gaseous V(vinyl)Cl3, name: trichloro(vinyl)vanadium by CCSD(T)//ωB97X-D3(BJ) (remark: not checked against measurements) → IE_ad (rearranged cation structure) 8.79 eV
gaseous GaH2(NCMe), name: (acetonitrile)dihydridogallium by ωB97M-V//ωB97X-D3(BJ) (remark: not checked against measurements) → IE_ad 5.27 eV
gaseous PFCl2, name: dichlorofluorophosphine by r²SCAN-D4//ωB97X-D3(BJ) (remark: not checked against measurements) → IE_ad 9.88 eV, adiabatic electron affinity 1.28 eV, anion VDE 3.48 eV
gaseous CH2CH2OH by ωB97M-V//ωB97X-D3(BJ) (remark: not checked against measurements) → IE_ad (rearranged cation structure) 6.29 eV
gaseous IrMeF3, name: trifluoro(methyl)iridium by B2GP-PLYP-D3(BJ)//ωB97X-D3(BJ) (remark: not checked against measurements; a ground state's spin is unsure) → IE_ad 9.47 eV, EA_v 3.22 eV, adiabatic electron affinity 3.77 eV
gaseous CBr3I, name: tribromoiodomethane by r²SCAN-D4//ωB97X-D3(BJ) (remark: not checked against measurements; the ion is at best metastable) → IE_ad (rearranged cation structure) 9.26 eV
gaseous CoBr2, name: cobalt dibromide by PBE0-D3(BJ)//ωB97X-D3(BJ) (remark: not checked against measurements; a ground state's spin is unsure) → IE_ad 9.96 eV
gaseous GeS2, name: germanium disulfide by r²SCAN-D4//ωB97X-D3(BJ) (remark: not checked against measurements) → IE_ad 9.85 eV, EA_v 0.68 eV, adiabatic electron affinity 2.07 eV, anion VDE 2.89 eV
gaseous SeCl(NEtMe), name: chloro(ethylmethylamido)selenium by PBE0-D3(BJ)//ωB97X-D3(BJ) (remark: not checked against measurements; the ion is at best metastable) → IE_ad 7.90 eV
gaseous Hf(CF3)(OMe)2, name: dimethoxo(trifluoromethyl)hafnium by ωB97M-V//ωB97X-D3(BJ) (remark: not checked against measurements) → IE_ad (rearranged cation structure) 4.75 eV
gaseous Si(O)H2, name: dihydridooxosilicon by CCSD(T)//ωB97X-D3(BJ) (remark: the ion is at best metastable) → IE_ad 10.59 eV
gaseous Se(CF3)2, name: bis(trifluoromethyl)selenium by PBE0-D3(BJ)//ωB97X-D3(BJ) (remark: not checked against measurements) → IE_ad 9.97 eV, adiabatic electron affinity 0.82 eV, anion VDE 2.76 eV
gaseous Si(GeH3)(OMe)2, name: (germyl)dimethoxosilicon by ωB97M-V//ωB97X-D3(BJ) (remark: not checked against measurements) → IE_ad 5.85 eV
gaseous Rh(NMe2), name: (dimethylamido)rhodium by ωB97M-V//ωB97X-D3(BJ) (remark: not checked against measurements; a ground state's spin is unsure) → IE_ad 6.74 eV
gaseous ZnMe(tBu), name: (tert-butyl)(methyl)zinc by r²SCAN-D4//ωB97X-D3(BJ) (remark: not checked against measurements) → IE_ad 7.48 eV
gaseous Rh(NO), name: nitrosylrhodium by PBE0-D3(BJ)//ωB97X-D3(BJ) (remark: not checked against measurements) → IE_ad 7.90 eV, EA_v 0.90 eV, adiabatic electron affinity 0.95 eV, anion VDE 1.03 eV
gaseous OsO3, name: osmium trioxide by ωB97M-V//ωB97X-D3(BJ) (remark: not checked against measurements) → IE_ad 11.37 eV, adiabatic electron affinity 2.51 eV
gaseous BaI, name: barium monoiodide by CCSD(T)//ωB97X-D3(BJ) (remark: not checked against measurements; the ion may have a lower form; the neutral has a lower form) → IE_ad 5.06 eV
gaseous ZrI3, name: zirconium triiodide by r²SCAN-D4//ωB97X-D3(BJ) (remark: not checked against measurements) → IE_ad 7.34 eV
gaseous ZnO, name: zinc monoxide by B2GP-PLYP-D3(BJ)//ωB97X-D3(BJ) (remark: not checked against measurements; the neutral has a lower form) → IE_ad 8.90 eV, EA_v 2.10 eV
gaseous OsO3F, name: fluorotrioxoosmium by CCSD(T)//ωB97X-D3(BJ) (remark: not checked against measurements) → IE_ad 9.34 eV, EA_v 2.14 eV, adiabatic electron affinity 3.30 eV, anion VDE 3.94 eV
gaseous ZrCl, name: zirconium monochloride by CCSD(T)//ωB97X-D3(BJ) (remark: not checked against measurements; a ground state's spin is unsure) → IE_ad 6.48 eV, EA_v 1.26 eV, adiabatic electron affinity 1.30 eV
gaseous CuF2, name: copper difluoride by r²SCAN-D4//ωB97X-D3(BJ) (remark: not checked against measurements; a ground state's spin is unsure; an electronic state is unsure) → IE_ad 12.24 eV
gaseous SiBrI2, name: bromodiiodosilyl radical by PBE0-D3(BJ)//ωB97X-D3(BJ) → IE_ad 7.41 eV
gaseous GaBr2I, name: dibromoiodogallium by PBE0-D3(BJ)//ωB97X-D3(BJ) (remark: not checked against measurements) → IE_ad 9.67 eV, adiabatic electron affinity 2.10 eV
gaseous NbF4(NHMe), name: tetrafluoro(methylamido)niobium by ωB97M-V//ωB97X-D3(BJ) (remark: not checked against measurements; the ion is at best metastable) → IE_ad 9.26 eV
gaseous C4H7O (SMILES [CH]1CCCO1) by ωB97M-V//ωB97X-D3(BJ) (remark: not checked against measurements) → IE_ad 6.13 eV
gaseous CrOCl, name: chlorooxochromium by CCSD(T)//ωB97X-D3(BJ) (remark: not checked against measurements; a ground state's spin is unsure; spin-contaminated) → IE_ad 9.16 eV
gaseous CuF(NH2), name: amidofluorocopper by CCSD(T)//ωB97X-D3(BJ) (remark: not checked against measurements; a ground state's spin is unsure) → IE_ad 9.88 eV
gaseous Al(NEt2)3, name: tris(diethylamido)aluminium by r²SCAN-D4//ωB97X-D3(BJ) (remark: not checked against measurements) → IE_ad 6.84 eV
gaseous NF2Br, name: bromodifluoroamine by CCSD(T)//ωB97X-D3(BJ) (remark: not checked against measurements) → IE_ad 10.96 eV, EA_v 0.45 eV, EA (adiabatic, anion made up of loosely associated fragments) 2.40 eV
gaseous MeCp, name: methylcyclopentadienyl radical by PBE0-D3(BJ)//ωB97X-D3(BJ) (remark: a ground state's spin is unsure) → IE_ad 7.90 eV